{"compound": "Ba4 Bi3 K1 O1", "space_group": "#140", "system": "neutral vacancy on the barium sublattice (site 2 of 2), 36-atom cell", "method": "r²SCAN", "total magnetic moment per cell [μB]": 2, "largest atomic spin magnetic moment [μB]": 0.179}
{"compound": "Fr1 Rb1 Sb3", "space_group": "#69", "system": "silicon dopant on an antimony site (site 1 of 2), 1 in 18", "method": "HISS", "remark": "doubtful", "total magnetic moment per cell [μB]": 1}
{"compound": "Ca3 O4 Sr1", "space_group": "#221", "system": "bismuth dopant on a strontium site, 1 in 4", "method": "r²SCAN", "remark": "doubtful: the moment doesn't fit the electron count, so bands are partly filled on this k-mesh", "total magnetic moment per cell [μB]": 0.751, "largest atomic spin magnetic moment [μB]": 0.023}
{"compound": "Cl3 Sn1 Tl1", "space_group": "#148", "system": "neutral antisite thallium on the tin sublattice, 30-atom cell", "method": "DFT-LDA", "remark": "doubtful: the moment doesn't fit the electron count, so bands are partly filled on this k-mesh", "total magnetic moment per cell [μB]": 0.778, "largest atomic spin magnetic moment [μB]": 0.276}
{"compound": "Fe1 Mn1 O6 Sr2", "space_group": "#123", "system": "neutral vacancy on the strontium sublattice, 40-atom cell", "method": "HSE12s", "total magnetic moment per cell [μB]": 26.02, "largest atomic spin magnetic moment [μB]": 3.670}
{"compound": "In2GaAl3Sb6", "space_group": "P3m1", "system": "neutral In vacancy (site 2 of 2), 36-atom cell", "method": "MVS", "remark": "doubtful: the moment doesn't fit the electron count, so bands are partly filled on this k-mesh", "total magnetic moment per cell [μB]": 1.308, "largest atomic spin magnetic moment [μB]": 0.286}
{"compound": "Ni1 O6 Ta2", "space_group": "#136", "system": "hafnium dopant on a nickel site, 1 in 4", "method": "GGA-PBEsol", "total magnetic moment per cell [μB]": 4, "largest atomic spin magnetic moment [μB]": 1.265}
{"compound": "Sb4 Te3", "space_group": "#12", "system": "manganese dopant on an antimony site (site 4 of 4), 1 in 24", "method": "MS-B86bl", "remark": "doubtful: the moment doesn't fit the electron count, so bands are partly filled on this k-mesh", "total magnetic moment per cell [μB]": 4.228, "largest atomic spin magnetic moment [μB]": 4.274}
{"compound": "H4CuBO4Cl", "space_group": "P4/n", "system": "Ge substituting for B, 1 in 4", "method": "r2SCAN+D3(BJ)", "total magnetic moment per cell [μB]": 3, "largest atomic spin magnetic moment [μB]": 0.593}
{"compound": "F5 Mg1 Ni1", "space_group": "#15", "system": "neutral oxygen at an interstitial site, 28-atom cell", "method": "GAM", "remark": "not the ground state", "total magnetic moment per cell [μB]": 3.999, "largest atomic spin magnetic moment [μB]": 0.850}
{"compound": "Mg7 O8 Zn1", "space_group": "#123", "system": "silver dopant on a magnesium site (site 4 of 4), 1 in 28", "method": "PBEsol+SOC", "total magnetic moment per cell [μB]": 0.996, "largest atomic spin magnetic moment [μB]": 0.386, "maximum on-site orbital magnetic moment (absolute value) [μB]": 0.003}
{"compound": "Cs2TlAs", "space_group": "P21/m", "system": "Hg substituting for Tl, 25% Hg", "method": "SCAN", "remark": "doubtful: the moment doesn't fit the electron count, so bands are partly filled on this k-mesh", "total magnetic moment per cell [μB]": 0.574, "largest atomic spin magnetic moment [μB]": 0.048}